DFT results

When a sheet of GeBi2Te4 (-0.8% biaxial strain in its plane) is calculated with HSE06@PBE (remark: doubtful), the IP is 5.29 eV. We ran RPBE on a sheet of CrGeTe3 (on the lattice of CrSiTe3) and found that its IP is 4.62 eV. We ran GGA-PBEsol on a sheet of MoSeTe (remark: doubtful) and found that its IP is 5.55 eV. When a sheet of bismuth oxyiodide (+1% uniaxial strain along a shortest lattice vector) is calculated with DFT-LDA, the IP is 6.41 eV. When a sheet of magnesium bromide is calculated with DFT-LDA, the IP is 7.42 eV. When a sheet of WMoS2Se2 is calculated with revPBE (remark: doubtful), the IP is 5.19 eV. We ran GGA-PBE on a sheet of WMoTe4 and found that its IP is 4.80 eV. We ran HSE on a sheet of MoSe2 and found that its IP is 5.73 eV. When a sheet of arsenic triselenide is calculated with HSE06@PBE, the IP is 5.69 eV. We ran r²SCAN on a sheet of Sb₂SeTe₂ (+0.8% biaxial strain in its plane) (remark: doubtful: the k-points may have missed a band edge, or a crossing of bands) and found that its IP is 5.12 eV. We ran HSE06@PBE on a sheet of ordered W₀.₇₅Mo₀.₂₅S₁.₇₅Te₀.₂₅ (+1.2% biaxial strain in its plane) (remark: doubtful) and found that its IP is 5.42 eV. When a sheet of GeRhS₆SnV is calculated with GGA-PBE (remark: doubtful), the IP is 4.30 eV. We ran GGA-PBEsol on a sheet of MoS₄Se₂W₂ (+4% biaxial strain in its plane) (remark: doubtful) and found that its IP is 5.67 eV. When a sheet of SeTeW (+1% uniaxial strain in its plane, at right angles to a shortest lattice vector) is calculated with GGA-PBEsol, the IP is 4.88 eV. When a sheet of SSeSn (-0.75% uniaxial strain in its plane, at right angles to a shortest lattice vector) is calculated with HSE06@PBE (remark: doubtful), the IP is 6.82 eV. We ran rSCAN on a sheet of CdSnTe₂ (remark: doubtful) and found that its IP is 5.30 eV. We ran revPBE on a sheet of zirconium disulfide and found that its IP is 6.44 eV. We ran GGA-PBEsol on a sheet of In2SbAsSe3Te3 (on the lattice of Ga2SbAsSe3Te3) (remark: doubtful) and found that its IP is 5.27 eV. When a sheet of ordered WS₀.₅Se₁.₅ is calculated with r²SCAN (remark: doubtful), the IP is 5.26 eV. When a sheet of S₄Se₂W₃ (+2.4% biaxial strain in its plane) is calculated with HSE06@PBE (remark: doubtful), the IP is 5.32 eV. When a sheet of S₄SnTi (+1% biaxial strain in its plane) is calculated with GGA-PBEsol, the IP is 6.70 eV. We ran HSE06@PBE on a sheet of indium monoselenide (-0.75% biaxial strain in its plane) and found that its IP is 6.42 eV. We ran r²SCAN+SOC on a sheet of ordered Hf₀.₅Zr₀.₅Se₅ and found that its IP is 5.27 eV. When a sheet of bismuth selenide is calculated with GGA-PBE, the IP is 6.00 eV.